DFT results

* the reaction Ru(EtCp)(dmpd)* → Ru(EtCp)* + dmpd* on Ru(0001) precovered with 7.5 CO per nm², 1.59 nm² cell, dmpd: 2,4-dimethylpentadienyl: harmonic transition-state theory on RPBE//rev-vdW-DF2 (remark: the barrier may be too high, as the path starts above the reactants' lowest state; any barrier to entering the layer is left out; DFT didn't follow the whole path; may be too fast, as any rise to the separated fragments isn't counted) log10 of the probability of reaction per impinging gas molecule at 300 °C, provided the layer does not block it -41.4
* hfac (hexafluoroacetylacetonate) H-loss step Ir(hfac)(CO)2* → Ir(CF3C(O)CC(CF3)O)(CO)2* + H* on Ir(111) precovered with 5.6 NH per nm², 1.61 nm² cell, hfac: hexafluoroacetylacetonate: harmonic transition-state theory on RPBE//rev-vdW-DF2 (remark: the layer has a lower arrangement that the search missed; the barrier may be too high, as the path starts above the reactants' lowest state; counts from the reactant's rearranged layer; the top may be too high, as its layer is in a higher form than the reactant's; the search may have missed a lower arrangement of the layer; may be too fast, as any rise to the separated fragments isn't counted) log10 of the probability of reaction per impinging gas molecule at 300 °C, provided the layer does not block it -25.3
* decomposition of surface-bound NH3 to surface-bound NH2 and H on Mo(321) with 10.8 coadsorbed F atoms per nm², simulation cell of 1.11 nm² in the surface plane: harmonic transition-state theory on optB88-vdW//rev-vdW-DF2 (remark: the same calculation in rev-vdW-DF2 missed its lab check on clean surfaces' barriers; any barrier to entering the layer is left out) log10 of the probability of reaction per impinging gas molecule at 300 °C, provided the layer does not block it -5.5